Simulation summary

zinc blende silicon carbide, Au substituting for Si (Au$_\text{Si}$), 3C polytype, charge 0, spin 3/2, about Td symmetry, nucleus: Si with 4 C at 1.89 Å, 4.36 Å from the atom with the most spin, mean of 6 alike; hybrid DFT (HSE06) (remark: the isotropic part lacks core polarization); principal ²⁹Si hyperfine value (smallest in size) 0.18 MHz; principal ²⁹Si hyperfine value (middle in size) 0.49 MHz; principal ²⁹Si hyperfine value (largest in size) 0.55 MHz